crystal, system, functional, remark, initial-state Zn 1s core-level binding energy shift relative to the Zn average in the defect-free film [eV], initial-state ΔBE(Zn 1s) vs. the same atom without the defect [eV]
amorphous In-Ga-Zn-O (In:Ga:Zn = 1:1:2), "Zn atom (bonded to 4 O; 3.89 Å from the defect) at an O vacancy (charge 0; the missing O was bonded to 2 Ga and 1 Zn; nearest metals Ga at 1.5 Å, Ga at 1.7 Å, Zn at 2.0 Å, Zn at 3.5 Å and Ga at 3.6 Å)", r²SCAN, not checked against measurements; a learned potential made the glass; with the core hole its sign may differ, -0.46, 0.10